Simulation summary

With r²SCAN ΔSCF on r²SCAN+rVV10 geometries, we obtain for a C atom (bonded to 3 H and N; one of 8 alike) of intact adsorbed Hf(NMe2)4 on Ir(111), with a quarter layer of O in fcc hollows (2×2) (coverage 0.98 per nm²) (remark: not checked against measurements) a core-level C 1s binding-energy shift (relative to C bonded to 3 H and N in gaseous Hf(NMe2)4, a mean over 8 such atoms, after adding the adsorbate-free surface's work function) of -0.84 eV, an initial-state part of the C 1s shift (relative to C bonded to 3 H and N in gaseous Hf(NMe2)4, a mean over 8 such atoms, after adding the adsorbate-free surface's work function) of 1.29 eV and a final-state (screening) part of the C 1s shift (relative to C bonded to 3 H and N in gaseous Hf(NMe2)4, a mean over 8 such atoms, after adding the adsorbate-free surface's work function) of -2.13 eV.

With rev-vdW-DF2, we obtain for the SiH3Cl* → SiH2Cl* + H* step on RhSi(011) with Si termination, MnP prototype, axes b < a < c, and 8.8 Cl per nm² preadsorbed (surface cell area 1.58 nm²) (remark: this method missed its lab check on clean surfaces' barriers; the layer rearranges into a higher form than its reference, and a lower one may exist; an adsorbed state may be short-lived) an activation barrier for the back reaction starting from separately adsorbed products of 1.40 eV.

Calculations on the O-site F dopant in amorphous InGaZnO (In/Ga/Zn = 2/1/3) (O site originally coordinated by Zn (1.89 Å) and two In (2.05 and 2.12 Å)) with r2SCAN meta-GGA (remark: a learned potential made the glass; not checked against measurements; one site in one model) yield a Fermi level, counted upwards from the conduction band minimum, at which the ion takes two electrons and parts into a neutral O vacancy and a distant ion (charge +1) of 1.13 eV.

With transition-state theory on r²SCAN+rVV10, we obtain for one NO molecule in non-crystalline SiO2 with 1 mol of OH per 6 mol of Si (simulation cell Si36O75H6) (at one cell's bottleneck, in a ring of 10 Si and 10 O atoms, centred 2.34 Å from the nearest atom of the undisturbed glass, closest contact N to O 2.51 Å) (remark: not checked against measurements; the glass is a bond-switching model; the search can miss sites where the gas takes an electron or reacts; uncertain by an order of magnitude or more; a real film may be far more permeable) a base-10 logarithm of the gas permeability of that cell in mol/(m·s·Pa) at 25 °C in the dilute limit of -19.0, a base-10 logarithm of the gas permeability of that cell in mol/(m·s·Pa) at 200 °C in the dilute limit of -17.5 and a base-10 logarithm of the gas permeability of that cell in mol/(m·s·Pa) at 400 °C in the dilute limit of -16.7.

With r²SCAN+rVV10, we obtain for the band of the wag of NH2 bonded to Mo (one mode per cell) at the reacting site after the step O-MoOCl3* + NH3 → O-MoOCl2(NH2)* + HCl (earlier: MoOCl4 binds at O-H and loses Cl as HCl) on alpha-cristobalite SiO2 (101) surface carrying 4.9 × 10¹⁴ single silanols/cm² (cell area 1.6 nm²) (remark: not checked against measurements; the product may have lower forms) an infrared band strength per cell for out-of-plane polarisation of 0.2 km/mol.

Calculations on the reaction Rh(cod)(Cp)* → Rh(Cp)* + cod* on Rh(211) precovered with 7.3 CO per nm² (1.78 nm² cell, cod: 1,5-cyclooctadiene) with rev-vdW-DF2 (remark: this method missed its lab check on clean surfaces' barriers; the barrier may be far too high, as the path may not begin at the reactant's lowest pose; DFT didn't follow the whole path) yield an Ea,app (from the gas-phase reactant) of -0.87 eV.

With optB88-vdW//rev-vdW-DF2, we obtain for NH3* → NH2* + H* on Ru(0001) already carrying 6.9 × 10¹⁴ Cl adatoms/cm² (surface cell area 1.02 nm²) (remark: not checked against measurements) a ΔE_rxn (species adsorbed separately) of 0.79 eV.

With HSE06 hybrid DFT, we obtain for nitrogen vacancy near the Al2SiO5/GaN(0001) interface (in GaN, 0.8 Å from interface 2 (GaN (000-1), N face, against Al2SiO5), 3 Ga + 1 Si neighbours) (remark: one site in one model; one charge is only metastable; this method missed its lab check; includes rebonding) an optical (vertical) defect level for charge -2 → -1, referenced to the valence band edge of GaN of 3.39 eV, an energy gained by relaxing the defect in charge state -1 from the geometry of charge state -2 of 0.82 eV and a mass-weighted distortion ΔQ (-1/-2) of 3.8 amu^½ Å.

Calculations on the bimolecular gas-phase abstraction step NH2 + SiCl(CH3)3 → NH3 + SiCl(CH2)(CH3)2 with PW6B95-D3(BJ)//ωB97X-D3(BJ) (remark: the same calculation in ωB97M-V missed its lab check on activation energies) yield a H(TS) − H(separated reactants) at 298 K on the doublet (S = 1/2) surface of 24.5 kJ mol⁻¹.

Calculations on the (Mg_Si–Be_Si) defect complex in 4H-silicon carbide (h-site Si next to h-site Si, N↑ − N↓ equivalent to 2 μB with defect charge 0 and 1 μB with defect charge -1, not the ground-state form but a metastable one at charge -1) with HISS (remark: the spin is unsure; such values missed their lab check) yield a vertical emission energy for radiative capture of an electron by the defect in charge state 0 of 2.31 eV, a vertical optical transition energy for electron ionization at q = -1 of 3.15 eV, a vertical photoluminescence energy for hole capture at charge -1 of 0.53 eV and a Franck-Condon photoionization energy for hole release from charge 0 of 1.37 eV.

Calculations on an In atom (bonded to 5 O; 2.91 Å from the defect) at interstitial H (charge +1; as a hydroxyl; nearest metals Zn at 2.3 Å, Zn at 2.4 Å, Zn at 2.8 Å, Zn at 2.9 Å and In at 2.9 Å) in non-crystalline In–Ga–Zn oxide with [In]:[Ga]:[Zn] = 1:3:6 with HSE06 on r²SCAN geometries (remark: such values missed their lab check, which had only other elements; a learned potential made the glass) yield a ¹¹⁵In quadrupole coupling C_Q (eQV_zz/h) of 122 MHz.

Calculations on the 11 O atoms (those within 4 Å of the defect) at interstitial H (charge -1; as H on metal; nearest metals Zn at 1.6 Å, In at 1.8 Å, Zn at 2.4 Å, Zn at 2.9 Å and Zn at 3.1 Å) in amorphous In-Zn oxide (In:Zn = 1:2) with r2SCAN meta-GGA (remark: not checked against measurements; a learned potential made the glass; usually not the lowest form at this charge; without the cell's charged background, about 0.2 eV higher per unit of positive charge) yield an average initial-state O 1s core-level binding energy shift relative to the same atoms in the defect-free structure of -0.18 eV.

With HSE06 hybrid DFT, we obtain for V_O defect in the interface region of Al2O3 on Si(001) (d = 1.0 Å into a-Al2O3 from the lower Si(001) interface (interface 2), site bonded to 2×Al + 1×Si) (remark: one site in one model; one charge is only metastable; a lower structure may be missing; this method missed its lab check) an ε(+2/+1) − E_VBM, Si of -0.03 eV, a depth of the (+2/+1) transition level below the Si conduction band edge of 1.15 eV, a (+2/+1) charge transition level above the VBM of amorphous Al2O3 of 3.32 eV and a (+2/+1) charge transition level below the CBM of amorphous Al2O3 of 2.12 eV.

With DD-r²SCAN, we obtain for Al on Si's site next to interstitial O in diamond cubic Si (Fd-3m) (net spin 1 μB at charge 0 and 0 μB at charge -1) (remark: one charge is never the lowest (negative U); from an extrapolated curve; such barriers missed their lab check, and real ones can be far lower) a classical barrier for electron capture at charge state 0 (configuration-coordinate diagram) of 0.42 eV, a non-radiative electron-capture barrier by Marcus theory, starting from charge state 0 of 0.75 eV, a classical barrier to hole trapping by the defect in charge state -1, from configuration-coordinate curves of 0.00 eV and a ΔEb for h⁺ capture (Marcus), initial charge state -1 of 0.00 eV.

Calculations on the gas-phase dissociation YCl2(OtBu)⁻ → YCl(OtBu)⁻ + Cl with ωB97M-V//ωB97X-D3(BJ) (remark: not checked against measurements) yield a ΔE of dissociation at 0 K of 5.22 eV.

With harmonic transition-state theory on RPBE//rev-vdW-DF2, we obtain for the reaction SiH3Cl* → SiH2Cl* + H* on Ni/Si-terminated NiSi(111) precovered with 1.9 (Cp) per nm² (1.54 nm² cell) (remark: the surface itself rearranges) a 300 °C reverse rate constant per site at unit coverages, log10(k/s⁻¹) of -0.8 and a log10(sr) at 300 °C, with sr the reactive sticking coefficient without blocking by the layer of -6.9.